non-crystalline SiO₂ with 4.1 surface OH groups per square nanometer, reaction Mo(CO)6 → Mo(CO)5* + CO at a full inhibitor layer of bis(dimethylamino)dimethylsilane (bound by SiMe2(NMe2)2 + H* → SiC4H12N* + C2H7N; 2.1 per nm²), less one molecule per cell,, 1.45 nm² surface unit cell by r2SCAN+rVV10 (remark: one patch of a glass that a learned potential made; the reference layer relaxed to a lower form; the slab has a lower form) => reacting Mo···O separation at the transition state 3.10 Å, reacting Mo···C separation at the transition state 3.22 Å
missing oxygen atom in amorphous Ga-Zn oxide with an Ga-to-Zn atomic ratio of 1:1, averaged over samples by HSE06 hybrid DFT (remark: a learned potential made the glass; not checked against measurements; the RPA puts such levels lower in energy) => E_CBM − ε(+2/0), each charge state in its own ground-state site 0.08 eV
P42/nmc Hf₀.₅Zr₀.₅O₂ containing 6.25 cation% W and compensating cation vacancies on 3.12% of the cation sites, zero pressure, one Zr₁₅Hf₁₄W₂O₆₄ SQS by DFT-LDA (remark: not checked against measurements; the tetragonal cell is distorted, and is tetragonal only on average) => shortest lattice parameter of the pseudocubic cell 5.023 Å, bpc (apc ≤ bpc ≤ cpc) 5.032 Å, longest pseudocubic lattice constant 5.144 Å
unrelaxed (coherent) Si₀.₅Ge₀.₅(001)-(2×1) layer with the in-plane lattice of Si, −2.0% strain, H-terminated surface, reaction H* + H* → H2(g) (recombinative desorption) at the two atoms of one dimer (Ge-H and Ge-H), surface cell area 2.36 nm² by RPBE//r2SCAN+rVV10 (remark: r2SCAN+rVV10 missed its lab check on barriers; a higher saddle may lie on the way; one random arrangement of the alloy; other bonds change too; the surface rearranged as it relaxed) => reaction barrier 2.01 eV, reverse activation energy from the adsorbed products 1.11 eV